Computed values

Al₂InP₂Sb [#156] / vdW-DF2 / formation energy from the elements -0.41 eV/atom